Within HSE06 ΔSCF, a Hf atom (bonded to 4 O at 1.95 to 2.24 Å and 1 Hf at 3.16 Å; 1.7 Å from the defect's centre; 1.0 Å into the monoclinic HfO2 from the interface) at an O vacancy (charge -1; spin moment 1 μB; 0.8 Å into the monoclinic HfO2 from the interface) in a stack of amorphous SiO2 with a monoclinic HfO2(001) overlayer (remark: atoms' shifts narrowly missed their lab check; one small model of the interface; the mean of any spin-split line; includes a move of the unpaired electrons, which photoemission may not show; the frozen core made Hf's shifts 21% too large in test molecules) is found to have a core-level Hf 4f binding-energy shift (relative to the same atom without the defect) of -1.44 eV.
Within LAK ΔSCF on r2SCAN geometries, a Hf atom (bonded to 6 O at 2.04 to 2.47 Å and 1 H at 2.05 Å; bonded to the added H; 2.9 Å into the monoclinic HfO2(001) from the electrode's outer plane) at interstitial H (1.8 Å into the monoclinic HfO2(001) from the electrode's outer plane) in a stack of monoclinic HfO2(001) between Ti3AlC(001) electrodes (remark: atoms' shifts narrowly missed their lab check; one small model of the interface; the stack's own moments are left out; without the defect, a final state screened by an electron from the metal, up to 1 eV under the poorly screened one; a final state screened by an electron from the metal, up to 1 eV under the poorly screened one; the frozen core made Hf's shifts 21% too large in test molecules) is found to have a core-level Hf 4f binding-energy shift (relative to the same atom without the defect) of -0.02 eV.
Within HSE06 ΔSCF on r2SCAN geometries, the H_i–La_Hf pair in monoclinic hafnia (charge 0, atom: Hf with 7 O at 2.05 to 2.18 Å, 2.7 Å from the defect) (remark: such values missed their lab check, which had only other elements; the frozen core may make Hf's shifts 10 to 20% too large) is found to have a core-level Hf 4f binding-energy shift (relative to the perfect crystal) of 0.20 eV.
Within r2SCAN ΔSCF, the V_Hf–Ta_Hf pair in HZO [Pc, #7] (polar orthorhombic phase, Hf and Zr in alternate (001) planes, charge -1, atom: Hf with 6 O at 2.01 to 2.22 Å, 3.9 Å from the defect) (remark: such values missed their lab check, which had only other elements; the frozen core may make Hf's shifts 10 to 20% too large) is found to have a core-level Hf 4f binding-energy shift (relative to the perfect crystal) of -0.03 eV, an initial-state part of the Hf 4f shift (relative to the perfect crystal) of -0.04 eV and a final-state (screening) part of the Hf 4f shift (relative to the perfect crystal) of 0.01 eV.
A Hf atom (bonded to 5 O at 1.98 to 2.34 Å and 1 H at 1.99 Å; bonded to the added H; 1.3 Å into the orthorhombic Hf0.5Zr0.5O2 from the interface) at an O vacancy with added 2 H (charge -2; 0.1 Å into the amorphous SiO2 from the interface) in a stack of (100)-oriented orthorhombic Hf0.5Zr0.5O2 on amorphous SiO2 was studied in HSE06 ΔSCF (remark: atoms' shifts narrowly missed their lab check; one small model of the interface; the alloy is an ordered stand-in; the frozen core made Hf's shifts 21% too large in test molecules), where its core-level Hf 4f binding-energy shift (relative to the same atom without the defect) equals -1.22 eV.
A Hf atom (bonded to 5 O at 2.04 to 2.40 Å and 1 N at 2.04 Å; bonded to the added N; 2.4 Å into the amorphous HfO2 from the interface) at an O vacancy with added N (charge -1; 1.0 Å into the amorphous HfO2 from the interface) in a stack of amorphous HfO2 on amorphous InGa3Zn2O8 was studied in r2SCAN ΔSCF on HSE06 geometries (remark: atoms' shifts narrowly missed their lab check; one small model of the interface; the frozen core made Hf's shifts 21% too large in test molecules), where its core-level Hf 4f binding-energy shift (relative to the same atom without the defect) equals -0.76 eV.